First-principles data

hydroxylated monoclinic ZrO2(001), with 7.5 bridging OH per nm², Hf atom (in C7H11HfN; bonded to N and 5 C, and to 3 O of the surface) of the adsorbed product of the step O-H* + O-Hf(C5H5)(NMe2)2* → (O)2Hf(C5H5)(NMe2)* + HNMe2 (earlier: HfCp(NMe2)3 binds at O-H and loses NMe2 as HNMe2), coverage 0.93 per nm²
functional: r²SCAN+rVV10
remark: the product may have lower forms
bond length Hf-N: 2.23 Å
shortest bond length Hf-C: 2.52 Å
longest bond length Hf-C: 2.60 Å
shortest bond length Hf-O (to the surface): 2.00 Å
longest bond length Hf-O (to the surface): 2.06 Å
height above the adsorbate-free surface's top heavy atom: 1.0 Å